At the transition-state theory on r2SCAN+rVV10 level, the etch step (*O)2SiF2 + HF(g) + H2O(g) → (*O)SiF3 + *OH + H2O(g) (HF breaking the Si-O back bond, with H2O as the proton's relay; once the site has reacted with 1 HF) on amorphous SiO2 with 1.4 free OH per nm² (at the Si that starts bonded to F at 1.58, F at 1.58, O at 1.59 and O at 1.61 Å, whose 1.61 Å bond breaks, 1.45 nm² cell) (remark: this method missed its lab check on barriers; one patch of a glass that a learned potential made; one site of one small amorphous model; the surface is metastable, as it has a lower form) shows a log10 of the rate constant in s⁻¹ for reaction from the adsorbed state at 25 °C of -4.4, a log10 of the rate constant in s⁻¹ for reaction from the adsorbed state at 250 °C of 2.1 and a log10 of the rate constant in s⁻¹ for reaction from the adsorbed state at 600 °C of 5.6.